{"compound": "AgCdHgGaTe4", "space_group": "I-4, No. 82", "method": "AM05", "excess enthalpy over a mechanical mixture of I-42m AgCd2GaTe4 and I-42m AgHg2GaTe4 [meV atom⁻¹]": 1.051}